DFT results

crystal & system & functional & remark & segregation energy from a substitutional site in bulk RhAl (negative if bound) (most stable site) [eV] \\
\hline
Zr substituting for Al at the Σ5 (310)[001] symmetric tilt grain boundary in CsCl-type RhAl & one solute atom per 0.84 nm² & DFT (PBEsol) & not checked against measurements & -1.08 \\